DFT results

TiCo4Al3 in P4/mmm, +2.4% biaxial strain in the (110) plane; PBEsol; electronic density of states near the Fermi level (within about 0.2 eV): 0.571 states/eV per atom; strain energy E_s: 13.57 meV per atom; average in-plane normal stress (+ tensile, − compressive): 7.710 GPa
MgTa₄InC₂ in P6̄m2, no. 187; v2-sregTM; electronic density of states near the Fermi level (within about 0.2 eV): 0.413 states/eV per atom
HfTi₂C₂ in P3m1, no. 156, at 5 gigapascals; r2SCAN; electronic density of states near the Fermi level (within about 0.2 eV): 0.347 states/eV per atom
Ag₃PSe₄ in P4̄3m, no. 215; rSCAN; electronic density of states near the Fermi level (within about 0.2 eV): 0.119 states/eV per atom
Mn₂CoPtNi₂ in P4mm, no. 99; HSE06; electronic density of states near the Fermi level (within about 0.2 eV): 0.223 states/eV per atom; spin polarization near the Fermi level: -13.73 %; maximum atom-resolved spin moment: 3.871 μB
NiSiP₂ in P4̄m2, no. 115, -0.5% equibiaxial strain in (001); GAM; electronic density of states near the Fermi level (within about 0.2 eV): 0.403 states/eV per atom; mean Fermi speed: 4.674 10⁵ m/s; strain energy E_s: 0.381 meV per atom; average in-plane normal stress (+ tensile, − compressive): -0.729 GPa
La₂Zn₆SiGe in Amm2, no. 38; r2SCAN+SOC; electronic density of states near the Fermi level (within about 0.2 eV): 0.244 states/eV per atom
W₃Sn in Pm3̄n, no. 223; LDA; electronic density of states near the Fermi level (within about 0.2 eV): 0.503 states/eV per atom